Crystal; Symmetry; Functional; Hole effective mass at 13° from the a axis [m₀]; Hole effective mass along the b axis [m₀]; Hole effective mass at 13 degrees from the direction perpendicular to the ab plane [m₀]
SrLa2TeO7; #14; r2SCAN; 4.8; 5.8; 6.6